AuSi4Sb2 (C2/m), +2% biaxial strain in the (001) plane, other dimensions held / PET-OMAD-S (machine-learned potential) / energy relative to the unstrained cell 9.346 meV/atom / mean in-plane stress, positive in tension 3.364 GPa
ordered Mg0.4Hg0.2Zn0.4Te (#119) / r2SCAN+D4 / hole mass (harmonic mean over directions) 0.320 m_e
Mn2Fe3Ni3 (#166) / PET-OMat-S (machine-learned potential) / bulk modulus 116 GPa
Sn3Bi2Se3Te3 (#12), +2% equibiaxial strain in (010) / r2SCAN meta-GGA / longest distance from Sn to its first shell of neighbours 3.249 Å / strain normal to the (010) plane -0.504 %
MoReS4, sheet, +3% biaxial strain in its plane / optB88-vdW / density of states within about 0.2 eV of the Fermi level 0.503 states/eV per atom / energy relative to the unstrained cell 12.47 meV/atom / mean in-plane stress, positive in tension 2.194 N/m
Ti2W3Sn (#65) / r2SCAN meta-GGA / volume 16.6 Å³/atom
LiLaNiSi (F-43m) / B3LYP (remark: doubtful: the cell is unstable against strain in DFT) / elastic constant C11 140.8 GPa / elastic constant C12 46.69 GPa / elastic constant C44 -58.94 GPa
Ti2TaCo (#139) / PET-OMat-S (machine-learned potential) / lowest optical phonon at the zone centre (negative if imaginary) 90.11 cm⁻¹